Simulation summary

Q: What does r2SCAN+rVV10 give for BiCl3 [P-31m]?
A: The average Bi Bader charge is 1.75 e and the average Cl Bader charge is -0.58 e.